Computed values

Compound	Space group	System	Functional	Result
titanium disilicide	Fddd	freestanding 0.62 nm (010) film, a < b < c, 9 atomic layers thick, both surfaces Si-terminated and cut 0.72 Å above the next Ti layer, ordered Cl adlayer of 4.9 atoms/nm² on the top surface	DFT-r2SCAN	adsorption height of Cl relative to the highest film atom 1.57 Å; closest contact distance from adsorbed chlorine to any titanium atom 2.35 Å; closest contact distance from adsorbed chlorine to any silicon atom 2.52 Å
iridium	Fm-3m	freestanding 0.77 nm (100) film, 4 atomic planes, ordered array of 6.7 Cl adatoms per nm² on the upper surface	DFT-r2SCAN	adsorption height of Cl relative to the highest film atom 1.92 Å; closest contact distance from adsorbed chlorine to any iridium atom 2.38 Å
molybdenum	Im-3m	freestanding 1.1 nm (100) film, 7 atomic planes, ordered array of 10.1 Cl adatoms per nm² on the upper surface	DFT-r2SCAN	adsorption height of Cl relative to the highest film atom 1.85 Å; closest contact distance from adsorbed chlorine to any molybdenum atom 2.43 Å
copper	Fm-3m	freestanding 0.62 nm (111) film, 3 atomic planes, ordered array of 9 Cl adatoms per nm² on the upper surface	DFT-r2SCAN	adsorption height of Cl relative to the highest film atom 2.02 Å; closest contact distance from adsorbed chlorine to any copper atom 2.35 Å; shortest distance from adsorbed Cl to Cl 2.53 Å
ruthenium monoaluminide	Pm-3m	freestanding 0.75 nm (100) film, 5 atomic layers thick, Al-terminated top and bottom, top side covered with 5.6 ordered Cl adatoms per nm²	DFT-r2SCAN	adsorption height of Cl relative to the highest film atom 2.15 Å; closest contact distance from adsorbed chlorine to any aluminum atom 2.15 Å